DFT results

amorphous SiO2 with 4.1 OH/nm², reaction [CH3O3S]* + MoO2Cl2 → Cl* + [CH3O3S]MoO2Cl at a full inhibitor layer of methanesulfonic acid (bound by MeSO3H + OH* → CH3SO3* + H2O; 3.4 per nm²), less one molecule per cell,, 1.45 nm² cell by HSE06-D3(BJ)//r2SCAN+rVV10 (remark: not checked against measurements; one patch of a glass that a learned potential made; the slab has a lower form) → transition-state energy (relative to the separated reactants) 0.81 eV, activation barrier (from the adsorbed state) 1.64 eV, reaction energy (from the separated reactants to the adsorbed products) -0.53 eV, reaction energy (from the separated reactants to the separated products) 0.52 eV